Calculations on Ca3GeSe4 in No. 25 with r²SCAN (remark: signs depend on the cell's orientation) yield a NLO coefficient d31 of -209 pm/V, a NLO coefficient d33 of -59.8 pm/V and a NLO coefficient d32 of -7.54 pm/V.
Calculations on Al4C2SeS in No. 82 with r²SCAN (remark: signs depend on the cell's orientation) yield a NLO coefficient d14 of -10.5 pm/V and a NLO coefficient d31 of 0.50 pm/V.
Calculations on Mg2SiO4 in No. 36 with r²SCAN (remark: signs depend on the cell's orientation) yield a NLO coefficient d31 of -0.23 pm/V, a NLO coefficient d32 of -0.09 pm/V and a NLO coefficient d33 of -0.05 pm/V.
With r²SCAN, we obtain for ZnTiO3 in Cmc21 (remark: signs depend on the cell's orientation) a NLO coefficient d33 of -13.6 pm/V, a NLO coefficient d32 of -2.49 pm/V and a NLO coefficient d31 of -1.28 pm/V.
Calculations on Mg2Si2AsP3 in No. 5 with r²SCAN (remark: signs depend on the cell's orientation) yield a NLO coefficient d23 of -36.3 pm/V, a NLO coefficient d16 of 34.9 pm/V, a NLO coefficient d14 of -25.2 pm/V and a NLO coefficient d22 of -2.67 pm/V.
With r²SCAN, we obtain for Bi14O16(SeO4)5 in C2 (remark: signs depend on the cell's orientation) a NLO coefficient d23 of -1.03 pm/V, a NLO coefficient d22 of -0.96 pm/V, a NLO coefficient d14 of -0.57 pm/V and a NLO coefficient d16 of -0.05 pm/V.
Calculations on Nowotny–Juza ZnLiP with r²SCAN (remark: signs depend on the cell's orientation) yield a NLO coefficient d14 of -49.1 pm/V.
With r²SCAN, we obtain for orthorhombic InAgS2 (remark: signs depend on the cell's orientation) a NLO coefficient d33 of 14.7 pm/V, a NLO coefficient d32 of -5.55 pm/V and a NLO coefficient d31 of -5.36 pm/V.
Calculations on SmCsSiS4 in No. 19 with r²SCAN (remark: signs depend on the cell's orientation) yield a NLO coefficient d14 of -0.70 pm/V.
With r²SCAN, we obtain for KCd(NO2)3 in R3 (remark: signs depend on the cell's orientation) a NLO coefficient d33 of -7.63 pm/V, a NLO coefficient d31 of -2.95 pm/V, a NLO coefficient d22 of -0.28 pm/V and a NLO coefficient d11 of 0.22 pm/V.
With r²SCAN, we obtain for SbSeS5 in No. 1 (remark: signs depend on the cell's orientation) a NLO coefficient d12 of -8.44 pm/V, a NLO coefficient d33 of 7.98 pm/V, a NLO coefficient d16 of 1.84 pm/V and a NLO coefficient d31 of -1.00 pm/V.
With r²SCAN, we obtain for GaLaSrO4 in No. 107 (remark: signs depend on the cell's orientation) a NLO coefficient d31 of -1.89 pm/V and a NLO coefficient d33 of 1.86 pm/V.
Calculations on defect chalcopyrite ZnGa2S4 in I-4 with r²SCAN (remark: signs depend on the cell's orientation) yield a NLO coefficient d14 of 16.0 pm/V and a NLO coefficient d31 of -0.57 pm/V.
With r²SCAN, we obtain for BaZnOTe in P63mc (remark: signs depend on the cell's orientation) a NLO coefficient d33 of 12.0 pm/V and a NLO coefficient d31 of -1.67 pm/V.
Calculations on InMg2AgS4 in No. 121 with r²SCAN (remark: signs depend on the cell's orientation) yield a NLO coefficient d14 of -4.49 pm/V.
With r²SCAN, we obtain for ZnCd2Se2S in No. 36 (remark: signs depend on the cell's orientation) a NLO coefficient d33 of -19.3 pm/V, a NLO coefficient d32 of 9.46 pm/V and a NLO coefficient d31 of 9.05 pm/V.
Calculations on WBa2O3F4 in No. 9 with r²SCAN (remark: signs depend on the cell's orientation) yield a NLO coefficient d33 of -1.94 pm/V, a NLO coefficient d32 of -1.15 pm/V, a NLO coefficient d13 of 0.63 pm/V, a NLO coefficient d11 of -0.53 pm/V, a NLO coefficient d31 of 0.44 pm/V and a NLO coefficient d12 of 0.23 pm/V.
With r²SCAN, we obtain for BaSrZnWO6 in F-43m (remark: signs depend on the cell's orientation) a NLO coefficient d14 of -0.38 pm/V.
Calculations on YBi2ScO6 in R3 with r²SCAN (remark: signs depend on the cell's orientation) yield a NLO coefficient d31 of 7.18 pm/V, a NLO coefficient d33 of 6.73 pm/V, a NLO coefficient d22 of 1.75 pm/V and a NLO coefficient d11 of 1.20 pm/V.
With r²SCAN, we obtain for ScAgSeS in No. 160 (remark: signs depend on the cell's orientation) a NLO coefficient d31 of -18.3 pm/V, a NLO coefficient d22 of 13.7 pm/V and a NLO coefficient d33 of -3.39 pm/V.
Calculations on BaAl2GeS6 in P1 with r²SCAN (remark: signs depend on the cell's orientation) yield a NLO coefficient d32 of -3.87 pm/V, a NLO coefficient d33 of -3.80 pm/V, a NLO coefficient d13 of 3.07 pm/V and a NLO coefficient d14 of 3.04 pm/V.
Calculations on AlGaZnF6 in No. 149 with r²SCAN (remark: signs depend on the cell's orientation) yield a NLO coefficient d22 of 0.23 pm/V.
With r²SCAN, we obtain for Mg3SnC4O12 in No. 155 (remark: signs depend on the cell's orientation) a NLO coefficient d11 of 2.50 pm/V.
Calculations on ZnInGaSeS3 in P1 with r²SCAN (remark: signs depend on the cell's orientation) yield a NLO coefficient d14 of -20.4 pm/V, a NLO coefficient d31 of 4.02 pm/V, a NLO coefficient d32 of -3.44 pm/V, a NLO coefficient d23 of -2.25 pm/V, a NLO coefficient d22 of -1.81 pm/V and a NLO coefficient d33 of -1.34 pm/V.
Calculations on MgS in No. 160 with r²SCAN (remark: signs depend on the cell's orientation) yield a NLO coefficient d31 of -0.68 pm/V, a NLO coefficient d22 of 0.41 pm/V and a NLO coefficient d33 of 0.25 pm/V.
With r²SCAN, we obtain for AlVO4 in C2221 (remark: signs depend on the cell's orientation) a NLO coefficient d14 of 2.75 pm/V.
With r²SCAN, we obtain for Y13Lu3O24 in No. 1 (remark: signs depend on the cell's orientation) a NLO coefficient d33 of 0.01 pm/V, a NLO coefficient d13 of 0.01 pm/V, a NLO coefficient d16 of 0.00 pm/V and a NLO coefficient d32 of 0.00 pm/V.
With r²SCAN, we obtain for (H3O)Al(H5O2)F5·2H2O in Pc (remark: signs depend on the cell's orientation) a NLO coefficient d33 of -0.14 pm/V, a NLO coefficient d11 of -0.02 pm/V, a NLO coefficient d32 of -0.02 pm/V, a NLO coefficient d12 of -0.01 pm/V, a NLO coefficient d13 of 0.00 pm/V and a NLO coefficient d31 of 0.00 pm/V.
Calculations on AlCdSbSe in No. 160 with r²SCAN (remark: signs depend on the cell's orientation) yield a NLO coefficient d22 of 45.7 pm/V, a NLO coefficient d31 of 42.6 pm/V and a NLO coefficient d33 of -39.7 pm/V.
Calculations on Zn3MoN4 in Pmn21 with r²SCAN (remark: signs depend on the cell's orientation) yield a NLO coefficient d33 of -25.4 pm/V, a NLO coefficient d31 of 16.9 pm/V and a NLO coefficient d32 of 16.4 pm/V.
Calculations on ZnSe in No. 160 with r²SCAN (remark: signs depend on the cell's orientation) yield a NLO coefficient d33 of 25.8 pm/V, a NLO coefficient d31 of -12.1 pm/V and a NLO coefficient d22 of -6.33 pm/V.
Calculations on ZnSr2SbP in No. 36 with r²SCAN (remark: signs depend on the cell's orientation) yield a NLO coefficient d31 of 18.4 pm/V, a NLO coefficient d33 of -10.0 pm/V and a NLO coefficient d32 of -9.08 pm/V.